Simulation summary

- TaInSrBaO₆ (space group I4/mmm): DFT-PBE formation energy -2.6 eV per atom
- MoWSi₄ (space group Imma): DFT-PBEsol formation energy -0.5 eV per atom
- Sc₆B₂TlSn (space group Fm3̄m): DFT (LDA) (remark: doubtful: it includes the strain energy of another functional's geometry) formation energy -0.5 eV per atom
- MoW₂NbSe₈ (space group P6̄m2): vdW-DF2 (remark: doubtful: it includes the strain energy of another functional's geometry) formation energy -0.5 eV per atom
- Cd₃F₂Br₂Cl₂ (space group Fmmm): PET-MAD-S 1.6 (machine-learned potential) formation energy -1.5 eV per atom
- AlGa2BNP3 (space group Pm): MACE-MPA-0 (machine-learned potential) formation energy -0.3 eV per atom
- W₂TaTi (space group Cmm2): DFT-PBE formation energy 0.0 eV per atom
- Ge₂Sb₂S₅ (space group Cm): DFT-r2SCAN formation energy -0.2 eV per atom
- HfPtGe2 (space group Pmn21): AM05 (remark: doubtful: it includes the strain energy of another functional's geometry) formation energy -0.5 eV per atom
- GeBiSbTe₄ (space group R3m), free-standing 2D crystal, layer number N = 1: r2SCAN+rVV10 (remark: doubtful: it includes the strain energy of another functional's geometry) formation energy -0.1 eV per atom
- AuCuSn2 (space group Pnnm): optB88-vdW (remark: doubtful: it includes the strain energy of another functional's geometry) formation energy -0.1 eV per atom
- chromatite (calcium chromate(VI)): WC formation energy -2.5 eV per atom [lab value: formation enthalpy -1379.1 kJ/mol (single crystal, 298 K)]
- CoIr3Si4 (space group Pm): rSCAN (remark: doubtful: it includes the strain energy of another functional's geometry) formation energy -0.6 eV per atom
- WMoTe4 (space group Cm): r2SCAN+rVV10 formation energy -0.2 eV per atom
- Cd2Hg2SeTe3 (space group R3m): DFT-PBE formation energy -0.3 eV per atom
- GST-124 (space group R3m): PET-OMAD-S (machine-learned potential) (remark: doubtful: it includes the strain energy of another functional's geometry) formation energy -0.1 eV per atom [lab value: GeSb2Te4 (phase not stated): formation enthalpy -92 kJ/mol]